{"formula": "Cs₂Ge₂Br₃I₃", "sg": "Cm", "case": "(001) in-plane biaxial strain of -2.4%", "xc": "DFT (PBEsol)", "remark": "doubtful: the gap is so narrow that the bands may be inverted", "electron band mass [m0]": 0.14}